DFT results

r2SCAN+rVV10 run on α-cristobalite SiO2(101) with 4.9 single silanols per nm², etch step (*O)3Zr(OH) + HF(g) → (*O)3ZrF + H2O(g) (HF replacing OH; Zr in place of the reacting Si atom), 1.63 nm² cell finished: ZPE contribution to the overall reaction energy (reactants and products both separated) = 0.02 eV
r2SCAN+rVV10 run on Si(100)-(2×1) surface with every surface dimer terminated by one H per atom, etch step (*Si)Si(OH)3 + OH(g) → *Si• + Si(OH)4(g) (OH• breaking the last Si-Si back bond; once the site has reacted with 2 H2O), 1.18 nm² cell finished: zero-point contribution to the reaction energy with reactants and products both at infinite separation = 0.12 eV
r2SCAN+rVV10 run on (110) surface of molybdenum carrying 5.4 Cl per nm² on the terrace, etch step *MoOCl + *Cl → MoOCl2(g) (the Mo is an adatom, and takes Cl from the terrace), 1.12 nm² cell (remark: the open-shell product is less sure) finished: ΔZPE of reaction with the products at infinite separation = -0.04 eV
r2SCAN+rVV10 run on clean Si(001)-2×1 with +1.5% in-plane biaxial strain, reaction P (second layer) + Si (top layer) → P (top layer) + Si (second layer) (direct exchange between the top two layers; the two bonded atoms swap places directly, with no adatom or vacancy to help), 2.44 nm² cell (remark: a bare dimer is flat rather than buckled in some state; on this stretched face a flat dimer may be lower) finished: zero-point vibrational energy (ZPVE) correction to the reaction energy = 0.02 eV
r2SCAN+rVV10 run on amorphous phase of GeS2, reaction Ge-S + H2O → Ge-OH + H-S of one molecule with one Ge-S bond, at one 2.23 Å bond picked as typical, with the attacked Ge bonded to 4 S, and the leaving S to 2 Ge at an angle of 109° to the bond (remark: a learned potential made the glass) finished: ZPE(products) − ZPE(free reactant molecule) − ZPE(empty glass) = 0.02 eV
r2SCAN+rVV10 run on Ge(100)-(2×1) surface with every surface dimer terminated by one Cl per atom, etch step (*Ge)2GeCl2 + Cl(g) → (*Ge)GeCl3 + *Ge• (Cl• breaking the Ge-Ge back bond; once the site has reacted with 1 Cl2), 1.28 nm² cell (remark: includes the strain of a crowded layer; the path was followed in a higher electronic state; without the halogen atom's spin-orbit coupling) finished: ZPE(product) − ZPE(separated reactants) = 0.03 eV
r2SCAN+rVV10 run on hydroxylated m-HfO2(-111) with 2.3 terminal and 2.3 bridging OH plus 2.3 H2O per nm², etch step *Hf + *OH + HCl(g) → *Hf-Cl + H2O(g) (HCl turning OH into H2O), 1.31 nm² cell finished: zero-point contribution to the reaction energy with reactants and products both at infinite separation = 0.03 eV
r2SCAN+rVV10 run on bare RuAl(110) surface, etch step Cl2(g) → 2 Cl (each on 1 Al and 2 Ru) (Cl2 breaking its Cl-Cl bond), 1.00 nm² cell (remark: r2SCAN+rVV10's magnetism here may be an artefact) finished: ZPE(product) − ZPE(separated reactants) = 0.03 eV
r2SCAN+rVV10 run on δ-ZnCl2(100), ligand transfer Cl* + H(Me2amd) → Me2amd* + HCl (Me2amd = N,N'-dimethylacetamidinate), which hands Me2amd to a top Zn atom (originally bonded to 4 Cl), 1.82 nm² cell (remark: other bonds change too; the product has a lower form) finished: zero-point contribution to the reaction energy with reactants and products both at infinite separation = -0.16 eV
r2SCAN+rVV10 run on clean β-Si3N4(10-10) surface, etch step Br2(g) → Br (on 1 N) + Br (on 1 Si), with the surface's N-Si parted (Br2 breaking its Br-Br bond), 1.32 nm² cell finished: ZPE(product) − ZPE(separated reactants) = 0.03 eV
r2SCAN+rVV10 run on otherwise clean silicon (001)-(2×1) surface, reaction Cl* + H* → HCl(g) (recombinative desorption) at neighbouring atoms of two dimers in one row (Ge-Cl and Ge-H), 2.36 nm² cell (remark: a state with two lone dangling bonds may have a lower, spin-polarized form) finished: ΔZPE of reaction (to separated products) = -0.07 eV
r2SCAN+rVV10 run on amorphous phase of Hf2Si2O5N2, reaction Hf-N + HF → Hf-F + H-N of one molecule with one Hf-N bond, at one 2.09 Å bond picked for a low transition state, with the attacked Hf bonded to 3 O and 3 N, and the leaving N to 1 Si and 2 Hf at angles of 111° and 122° to the bond (remark: a learned potential made the glass; other bonds change too; the molecule falls apart with no barrier; the attacked bond doesn't fully break) finished: ZPE(products) − ZPE(free reactant molecule) − ZPE(empty glass) = 0.13 eV
r2SCAN+rVV10 run on clean Si(001)-2×1 with +3.0% in-plane biaxial strain, reaction 2 As (top layer) → As2(g) + a dimer vacancy (desorption of a group V dimer) at the two atoms of one dimer (bare As and bare As), 2.51 nm² cell finished: ΔZPE of reaction (to separated products) = -0.07 eV
r2SCAN+rVV10 run on fluorinated α-Al2O3(0001) with 15.3 F/nm², ligand transfer F* + TiCl4 → Cl* + TiFCl3, which hands Cl to a top Al atom (originally bonded to 3 O and 3 F), 1.37 nm² cell (remark: a surface atom is also pulled from its site; the product has a lower form) finished: zero-point contribution to the reaction energy with reactants and products both at infinite separation = -0.01 eV
r2SCAN+rVV10 run on clean InP (110), reaction Mg (adatom) + In (top layer) → Mg (top layer) + In (adatom) (an adatom's exchange into the top layer), 1.47 nm² cell finished: zero-point vibrational energy (ZPVE) correction to the reaction energy = 0.00 eV
r2SCAN+rVV10 run on amorphous phase of HfAl2O5, reaction Al-O + HF → Al-F + H-O of one molecule with one Al-O bond, at one 1.85 Å bond picked for a low transition state, with the attacked Al bonded to 5 O, and the leaving O to 3 Al at angles of 95° and 125° to the bond (remark: a learned potential made the glass; other bonds change too; the molecule falls apart with no barrier; the attacked bond doesn't fully break) finished: ZPE(products) − ZPE(free reactant molecule) − ZPE(empty glass) = 0.12 eV